DFT results

crystal  case  functional  remark  result
bare monoclinic HfO2(-111)  etch step *Hf + *OH + HCl(g) → *Hf-Cl + H2O(g) (HCl turning OH into H2O; once the site has reacted with 1 HCl), 1.31 nm² cell  ωB97M-V//r²SCAN+rVV10  not checked against measurements  adsorption energy before reaction (negative if bound) -0.42 eV; reaction energy (from the separated reactants to the adsorbed products, before desorption) -0.79 eV
the gas-phase dissociation Ir(C5Me5)(CO)2⁺ → Ir(CO)2⁺ + C5Me5  -  ωB97M-V//ωB97X-D3(BJ)  not checked against measurements; a ground state's spin is unsure  dissociation energy at 0 K 5.90 eV
[Ti(H3SiO4)2(H2O)4]2+ in water  octahedral, singlet, ligand bound by 2 O, protonated at O ×6; ligand, in any protonation state: silicate  ωB97M-V/SMD//B3LYP-D4 with no outer waters  -  intrinsic atomic orbital charge on Ti 1.55 e; mean intrinsic atomic orbital charge per H3SiO4 ligand -0.22 e; mean intrinsic atomic orbital charge per water ligand 0.22 e; intrinsic atomic orbital charge on the most positive H 0.458 e
clean (001)-oriented C54 TiSi2 surface  B atom (in B2H6; bonded to 4 H, and to Ti of the surface) of reacted B2H6 (rearranged), coverage 0.64 per nm²  r²SCAN ΔSCF on r²SCAN+rVV10 geometries  not checked against measurements; the thin slab distorts; the surface is metastable, as it has a lower form; other products may be lower  core-level B 1s binding-energy shift (relative to B bonded to 4 H and B in gaseous B2H6, after adding the adsorbate-free surface's work function) -3.99 eV; initial-state part of the B 1s shift (relative to B bonded to 4 H and B in gaseous B2H6, after adding the adsorbate-free surface's work function) -0.83 eV; final-state (screening) part of the B 1s shift (relative to B bonded to 4 H and B in gaseous B2H6, after adding the adsorbate-free surface's work function) -3.16 eV